LAK on r2SCAN geometries run on amorphous ternary oxide containing gallium and zinc in a mole ratio of 1 to 2, Zn atom (bonded to 4 O; 3.52 Å from the defect) at interstitial H (charge -1; as H on metal; nearest metals Ga at 1.5 Å, Ga at 2.6 Å, Zn at 2.9 Å, Zn at 3.0 Å and Ga at 3.1 Å) (remark: such values missed their lab check; a learned potential made the glass; usually not the lowest form at this charge; includes a lasting rearrangement of the glass) finished: quadrupole coupling C_Q of ⁶⁷Zn = 24.6 MHz
optB86b-vdW on r2SCAN geometries run on tantalum disilicide (space group P6₂22), vacancy-assisted Ir migration, occupying the Si lattice site, associated with a missing Si atom (remark: the same calculation in r2SCAN missed its lab check) finished: activation energy of diffusion at a fixed vacancy concentration = 0.63 eV
r2SCAN+rVV10 run on Re(0001) with adsorbed HBr and no other surface species or termination layer, not dissociated, surface concentration 0.95E14 cm-2 (remark: this method missed its lab check; at best metastable, as a reacted form is lower in r2SCAN+rVV10) finished: adsorption energy (negative if bound) = -0.52 eV
HSE06 on r2SCAN geometries run on amorphous Ga-Zn oxide (Ga:Zn = 1:5), O atom (bonded to 1 Ga and 2 Zn; 3.31 Å from the defect) at an O vacancy holding one H (charge -1; as H on metal; the missing O was bonded to 4 Zn; nearest metals Zn at 1.6 Å, Zn at 1.7 Å, Zn at 1.7 Å, Zn at 2.2 Å and Zn at 3.5 Å) (remark: such values missed their lab check; a learned potential made the glass; metals trap two of the electrons, and in HSE06 such forms are almost never as stable as charge +1) finished: quadrupole coupling C_Q of ¹⁷O = 4.04 MHz
HSE06 run on aluminum arsenide, Cr substituting for Al (Cr_{Al}), total spin moment of 3 μB in the 0 charge state and 4 μB in the -1 charge state finished: mass-weighted displacement ΔQ between the charge states (0/-1) = 2.42 amu^½ Å, largest displacement of an atom between the charge states (0/-1) = 0.13 Å
r2SCAN+rVV10 run on α-cristobalite SiO₂(101) with a single-silanol surface concentration of 4.9 × 10¹⁴ cm⁻², reaction O-Ti(OEt)3* + H → O-Ti(OEt)2* + EtOH (ligand's removal by a hydrogen atom; following O-H* + Ti(OEt)4 → O-Ti(OEt)3* + EtOH; the grafted Ti is bonded to one O of the surface), slab area 1.63 nm² per cell (remark: not checked against measurements) finished: adsorption energy before reaction (negative if bound) = -0.09 eV, reaction energy (from the separated reactants to the separated products) = -0.18 eV, reaction energy (from the separated reactants to the adsorbed products, before desorption) = -0.91 eV, desorption energy of the gaseous product = 0.73 eV
DD-PBE0 run on F_O defect in a-In-Zn-O (In/Zn = 2/1), on an O site originally bonded to Zn (1.87 Å), In (2.04 Å), Zn (2.05 Å) (remark: a learned potential made the glass; not checked against measurements; one site in one model; a lower form exists) finished: Fermi level, counted upwards from the conduction band minimum, at which the ion takes two electrons and parts into a neutral O vacancy and a distant ion (charge +1) = 0.47 eV
RPBE//r2SCAN+rVV10 run on hydroxylated rutile-phase SnO₂(110) bearing 4.7 terminal and 4.7 bridging OH groups per nm², reaction O-H* + InMe2(dmp) → O-InMe(dmp)* + CH4 (first ligand exchange; dmp = 3-dimethylaminopropyl), periodic surface cell, 1.29 nm² (remark: r2SCAN+rVV10 missed its lab check on barriers; a barrierless path may exist; a higher saddle may lie on the way; other bonds change too; sensitive to the slab's thickness) finished: activation barrier (from the adsorbed state) = 0.81 eV, transition-state energy (relative to the separated reactants) = 1.23 eV, reverse barrier (from the adsorbed products) = 1.85 eV, overall barrier (largest rise from any state to a later one, desorption included) = 1.23 eV
r2SCAN+rVV10 run on (2×1)-reconstructed Ge(100) surface with each dimer capped by one OH and one H and all OH on the same side of the row, band of the Ge-O stretch of OH bonded to Ge (4 modes per cell) at the reacting site before the step O-H* + SiMe3(NMe2) → O-SiMe3* + HNMe2, supercell cross-section 1.3 nm² finished: mean length of the stretching bonds = 1.808 Å, Cartesian force constant between the bond's two atoms (along the bond) = 18.8 eV/Å²
HSE06 on r2SCAN geometries run on a-InGaZnO (In:Ga:Zn = 1:3:2), O atom (bonded to 1 In and 2 Zn; 2.68 Å from the defect) at interstitial H (charge -1; as H on metal; nearest metals Zn at 1.8 Å, In at 2.0 Å, Zn at 2.6 Å, Ga at 2.8 Å and Ga at 2.9 Å) (remark: such values missed their lab check; a learned potential made the glass; usually not the lowest form at this charge) finished: quadrupole coupling C_Q of ¹⁷O = -4.24 MHz
HSE06 on r2SCAN geometries run on additional aluminum atom in the amorphous GeSe matrix, average of the lowest-energy sites of the cells (remark: not checked against measurements; a learned potential made the glass) finished: transition level above valence band (+3/+1) = 0.20 eV
LAK + defect scattering theory run on vanadium trialuminide (space group I4/mmm), vacancy–C defect pair (Va_{Al}–Cᵢ), Al(4d) vacancy, DO22 structure (remark: not checked against measurements; only the initial slope, as a whole at.% may add far less) finished: residual resistivity in the dilute limit (averaged over directions) = 155 μΩ cm per at.%
RPBE-D3//r2SCAN+rVV10 run on SiMe3(NHSiMe3) adsorbed on amorphous HfO2 with 6.7 F per nm², coverage 0.84 per nm², intact (remark: not checked against measurements; one small patch, and a learned potential made the glass; the surface is metastable, as it has a lower form) finished: adsorption energy (negative if bound) = -1.32 eV
HISS run on hafnium on the gallium site near the interface of a-HfO₂ on a-InGa₃Zn₂O₈, distance to interface 1 = 3.8 Å, in a-InGa₃Zn₂O₈, O coordination number 5 (remark: one site in one model; shallow levels aren't counted) finished: stable charge across the gap of amorphous InGa3Zn2O8 = 1 e
r²SCAN run on polar Pca2₁ phase of HfO₂ with 18.8 cat.% Tb and compensating vacancies on 4.69% of O sites, fully relaxed, one Hf₂₆Tb₆O₆₁ special quasirandom structure (SQS), single-domain, x_1 along the long axis and x_3 along P, with P referenced to fluorite (remark: not checked against measurements; the polar phase is strongly distorted) finished: piezoelectric constant e33 = -0.76 C/m², piezoelectric constant e31 = -0.19 C/m², piezoelectric constant e32 = -0.76 C/m², piezoelectric constant e15 = 0.20 C/m², piezoelectric constant e24 = 0.44 C/m²
r2SCAN on r2SCAN+rVV10 geometries run on 2H-WSe2 (P63/mmc) with Te on 2.08% of the Se sites (6.7×10²⁰ cm⁻³), bulk layered crystal, periodic array of neutral dopants, at the undoped r2SCAN+rVV10 lattice, no spin-orbit coupling (remark: not checked against measurements) finished: dopant scattering potential for electrons (rms matrix element times cell volume, between states 0.64 Å⁻¹ apart and 0.01 eV from the band edge) = 15 eV Å³
harmonic transition-state theory on optB88-vdW//rev-vdW-DF2 run on *RhCl(PF₃)₂ → *Rh(PF₃)₂ + *Cl on CO*-precovered Rh(211), 7.3 CO* nm⁻², cell cross-section 1.78 nm^2 (remark: the same calculation in rev-vdW-DF2 missed its lab check on clean surfaces' barriers; may be too fast, as any rise to the separated fragments isn't counted) finished: log10 of the reaction probability per collision from the gas (300 °C, if the layer doesn't block it) = 0.0
PBEsol on r2SCAN+rVV10 geometries run on orthorhombic (Pca2_1) HfO₂(111) ferroelectric capacitor with Ru(0001) electrodes at zero bias, 6 cation planes thick, hcp Ru strained to fit the film, abrupt single-domain model, polarization counted from cubic fluorite, with 1/2 O removed for each outermost cation at its top interface, at the top electrode (remark: the same calculation in r2SCAN+rVV10 missed its lab check; includes any change in the interface's bonding) finished: change in the electron barrier on polarization switching (pointing away from the electrode minus toward it) = 0.08 eV
PBEsol (partly with r2SCAN force constants) + T-matrix run on zinc blende boron phosphide, Al interstitial (Alᵢ), charge state +2, 1 unpaired electron (remark: not checked against measurements; leaves out scattering by the defect's spin or reorientation; from a small supercell, whose images affect the defect strongly; sensitive to a small gap between the defect's levels) finished: lowest resonant phonon-scattering frequency (sharp or broad, from the scattering phase shifts) = 9.0 THz
PBE0-D3(BJ)/SMD//B3LYP-D4 run on reaction of the F⁻ anion with the silicon nitride model compound Si(OH)₃-NHSiH₃ to break the Si–N bond under aqueous conditions, plus 4 explicit H2O, etchant conc. 1 M, proceeding associatively on a path other than the lowest found (remark: this method missed its lab check; ωB97M-V's Si-N barriers are far below those from measured etch rates) finished: Gibbs energy barrier at 25 °C (largest rise from the reactants or any minimum reached first) = 57.0 kJ/mol
r²SCAN run on amorphous ternary oxide containing indium and gallium in a mole ratio of 1 to 5, Ga atom (bonded to 4 O at 1.82 to 1.90 Å) (the highest in coupling of 3 such), melt-quench model no. 8, without defects (remark: such values missed their lab check; a learned potential made the glass) finished: quadrupole coupling C_Q of ⁷¹Ga = 21.5 MHz, field-gradient asymmetry η = 0.88
r²SCAN run on amorphous ternary oxide containing indium and zinc in a mole ratio of 5 to 1, 10 non-hydroxyl O atoms (those within 4 Å of the defect) at interstitial H (charge +1; as a hydroxyl; nearest metals In at 2.6 Å, In at 2.8 Å, In at 2.9 Å, In at 2.9 Å and In at 3.1 Å) (remark: not checked against measurements; a learned potential made the glass; without the cell's charged background, about 0.2 eV higher per unit of positive charge) finished: mean initial-state O 1s binding-energy shift (relative to the same atoms without the defect) = 0.15 eV
HSE06+D3(BJ)//r2SCAN+rVV10 run on Bi_2 supported on CH₃-passivated Si(111), every top-layer Si atom capped by a single CH₃, adsorption only, no surface reaction (remark: the same calculation in r2SCAN+rVV10 missed its lab check) finished: energy of the heaped or upright form less the flat-lying form = 0.12 eV
transition-state theory on RPBE with r2SCAN+rVV10's prefactor run on a single Zn adatom at an A step (with a square microfacet) of Zn(0001) (remark: the same calculation in r2SCAN+rVV10 missed its lab check on barriers; only a scale, as the barrier is under 3 kT) finished: rate per path of hopping along the step's foot (400 °C) = 2.6e+11 s⁻¹
RPBE//rev-vdW-DF2 run on atomic F adsorbed on Si-terminated tetragonal WSi2(112) precovered with 14.5 F per nm², 1.24 nm² cell (remark: the same calculation in rev-vdW-DF2 missed its lab check on clean surfaces; the surface itself rearranges; the layer rearranges into a lower form than its reference; may include a further rebuilding of the surface) finished: adsorption energy (negative if bound) = -3.32 eV, change in adsorption energy from the clean surface (positive if weaker) = 1.94 eV
GGA-PBEsol run on bare Mo(110), band of the symmetric C-H stretch of CH3 bonded to three Mo (one mode per cell) at the reacting site before the step Me* + H* → CH4 (earlier: CH4 dissociates at a bond to H), 1.1 nm² cell (remark: such values missed their lab check in r2SCAN+rVV10) finished: harmonic wavenumber = 2626 cm-1
PBE0-D3(BJ)//ωB97X-D3(BJ) run on gas-phase silylation reaction MoO₂Br₂ + Si₂Cl₆ → MoO₂(SiCl₃)Br + SiBrCl₃ (remark: not checked against measurements) finished: activation enthalpy at 298 K (from separated reactants, singlet path) = 216.0 kJ/mol
r2SCAN + one-dimensional multiphonon theory with HSE06 coupling run on 4H-silicon carbide, H–Sc defect pair (Hᵢ–Sc_{Si}), Si k-site, spin moment 1 μB at q = -1, 0 μB at q = -2, not the ground-state structure at q = -1 but a metastable one (remark: one charge is never the lowest (negative U); from an extrapolated curve; other routes probably dominate; such values missed their lab check badly, and real capture can be far faster) finished: direct multiphonon capture cross-section at 300 K (hole capture at charge -2) = 8e-17 cm²
GGA-PBEsol run on Co_4 adsorbed on pristine rutile TiO₂(110), lowest-lying isomer found, unreacted with the support (remark: the same calculation in r2SCAN+rVV10 missed its lab check; an atom lies within the surface; includes the cost of raising sunken adatoms to the surface; depends on the slab's thickness) finished: binding energy per atom against isolated adatoms (positive if bound) = -0.19 eV
r2SCAN+rVV10 run on organosilicate glass (SiCOH) with 25% of its bridges as Si-CH₂-Si (Si₃₂C₁₆O₄₈H₃₂ model), reaction Si-O + CH3OH → Si-OCH3 + H-O of one molecule with one Si-O bond, product of attack on a representative 1.62 Å Si–O bond, attacked Si initially coordinated by 4 O, leaving O by 2 Si at 128° to that bond (remark: the glass is a bond-switching model) finished: distance from the attacked Si to the leaving O = 3.60 Å, distance from the attacked Si to the molecule's O = 1.63 Å, distance from the molecule's O to the transferred H = 1.61 Å, distance from the leaving O to the transferred H = 0.98 Å
HSE06 run on zircon-type hafnium silicate, Y–P defect pair (Y_{Hf}–P_{Si}), charge -1, spin 1/2, about C1 symmetry, nucleus: O with 1 P at 1.61 Å and 2 Hf at 2.19 to 2.30 Å, 1.61 Å from the atom with the most spin (remark: this charge is never the stable one) finished: net p spin on the atom (in its PAW sphere) = 0.022 electrons
r²SCAN run on interstitial Rh atom in a-SiOₓ (x = 1.5), q = 0, ensemble mean over amorphous models, lowest-energy site in each (remark: not checked against measurements; the glass is a bond-switching model; the glass settled further in some cells) finished: solution energy (against bulk Rh) = 1.38 eV, solution energy (against a free Rh atom) = -4.02 eV